First-principles data

Pd5Se8 (No. 216) by DFT-r2SCAN → Pd 4d orbital occupancy per atom 8.8, occupied Pd 4d band center relative to the Fermi level -3.81 eV, Se 4p orbital occupancy per atom 4.3, occupied Se 4p band center relative to the Fermi level -3.50 eV
C24H48N2O2 (No. 2) by r²SCAN+rVV10 → N 2p orbital occupancy per atom 3.8, barycentre of the filled part of the N 2p band referenced to the valence band edge E_v -4.49 eV
LaNa2NpO6 (No. 14) by DFT-r2SCAN → La 5d orbital occupancy per atom 1.1, barycentre of the filled part of the La 5d band referenced to the valence band edge E_v -2.33 eV, La 4f orbital occupancy per atom 0.2, barycentre of the filled part of the La 4f band referenced to the valence band edge E_v -1.29 eV, Np 6d orbital occupancy per atom 1.8, barycentre of the filled part of the Np 6d band referenced to the valence band edge E_v -3.05 eV
Al8Rh4Y (No. 139) by DFT-r2SCAN → Y 4d orbital occupancy per atom 2.2, occupied Y 4d band center relative to the Fermi level -2.49 eV, Rh 4d orbital occupancy per atom 8.5, occupied Rh 4d band center relative to the Fermi level -2.95 eV, Al 3p orbital occupancy per atom 2.1, occupied Al 3p band center relative to the Fermi level -3.75 eV
Pt3Si4Ti2 (No. 64) by DFT-r2SCAN → Ti 3d orbital occupancy per atom 3.0, occupied Ti 3d band center relative to the Fermi level -1.98 eV, Pt 5d orbital occupancy per atom 8.9, occupied Pt 5d band center relative to the Fermi level -5.35 eV, Si 3p orbital occupancy per atom 2.9, occupied Si 3p band center relative to the Fermi level -5.10 eV
BiC2STi4 (No. 187) by DFT-r2SCAN → Bi 6p orbital occupancy per atom 3.5, occupied Bi 6p band center relative to the Fermi level -4.07 eV, S 3p orbital occupancy per atom 4.7, occupied S 3p band center relative to the Fermi level -5.07 eV
AlMg4Sn3Sr2 (No. 115) by DFT-r2SCAN → Al 3p orbital occupancy per atom 2.8, occupied Al 3p band center relative to the Fermi level -2.05 eV, Sn 5s orbital occupancy per atom 1.7, occupied Sn 5s band center relative to the Fermi level -7.37 eV, Sn 5p orbital occupancy per atom 4.2, occupied Sn 5p band center relative to the Fermi level -2.05 eV
CuKSe3Th (No. 63) by r²SCAN+rVV10 → K 3p orbital occupancy per atom 6.0, barycentre of the filled part of the K 3p band referenced to the valence band edge E_v -13.52 eV, Cu 3d orbital occupancy per atom 9.7, barycentre of the filled part of the Cu 3d band referenced to the valence band edge E_v -1.59 eV, Th 6d orbital occupancy per atom 2.4, Th 5f orbital occupancy per atom 0.7